DFT results

Li2FeSiO4 (lithium iron silicate) (#14) / r2SCAN+U / mean Bader charge (Li) 0.90 e / mean Bader charge (Fe) 1.42 e / mean Bader charge (Si) 3.30 e / mean Bader charge (O) -1.63 e
Au4In3 (I4/mmm) / r2SCAN / mean Bader charge (Au) -0.54 e / mean Bader charge (In) 0.71 e
C8H10F2N6O3 (#2) / r2SCAN+rVV10 / mean Bader charge (C) 1.07 e / mean Bader charge (H) 0.46 e / mean Bader charge (O) -1.27 e / mean Bader charge (N) -1.33 e / mean Bader charge (F) -0.68 e
Sr2RhIrSi2 (#115) / r2SCAN+rVV10 / mean Bader charge (Sr) 1.21 e / mean Bader charge (Rh) -0.94 e / mean Bader charge (Ir) -1.73 e / mean Bader charge (Si) 0.12 e